Simulation summary

With DFT-LDA, we obtain for Ti2IrN (space group R-3m) a density of states within about 0.2 eV of the Fermi energy of 0.723 states/eV per atom and an average band velocity magnitude at E_F of 3.653 10⁵ m/s. With LDA (VWN), we obtain for Sr2CaSnTeSe3 (space group Pm) (remark: doubtful: it includes the strain energy of another functional's geometry) an energy of mixing ΔE_mix (reference states: Sr2CaSnTe4 and Sr2CaSnSe4, both in space group P2/m) of 19.78 meV per atom. Calculations on KSc2NbO6 (space group R3) (on the lattice of KLu2NbO6) with DFT-LDA yield a calculated direct gap E_g,dir of 3.418 eV. Calculations on CsCdSb (space group P4/nmm) with r2SCAN+SOC (remark: doubtful: it includes the strain energy of another functional's geometry) yield a formation energy per atom of -0.5 eV/atom. With r²SCAN, we obtain for Ta2S5 (space group C2/c) a calculated band-gap energy of 0.6 eV. Calculations on Ba2HgO2Br2 (space group C2/m) (+2.4% uniaxial strain along [001]) with r2SCAN+D4 yield a minimum optical phonon frequency ω_min at the Γ point (imaginary modes negative) of 62.60 cm^-1, a mean electronic dielectric constant ε_∞ of 3.622 and a n_avg (long-wavelength limit, mean over directions) of 1.903. Calculations on Cd2Si2AsP3 (space group C2) with HSE yield a calculated band-gap energy of 1.9 eV. With HSE, we obtain for Sn4GeTe5 (space group I4) (+3.38% shear strain between [100] and [001]) a calculated band-gap energy of 0.4 eV. Calculations on La2ZnAl3 (space group R-3m) (on the lattice of Sc2ZnAl3) with HISS yield a minimum optical phonon frequency ω_min at the Γ point (imaginary modes negative) of 139.1 cm^-1. With HSE, we obtain for VRuIrGa (space group F-43m) (at a pressure of 4.5 GPa) (remark: without LO-TO splitting) a highest Γ-point phonon frequency of 245 cm^-1. Calculations on RbTlS (space group P3m1) with GGA-PBEsol yield a formation energy per atom of -0.7 eV/atom. Calculations on MgTi5 (space group P-6m2) (at a pressure of 5 GPa) with r2SCAN+D3(BJ)-ATM yield a density of states within about 0.2 eV of the Fermi energy of 0.831 states/eV per atom.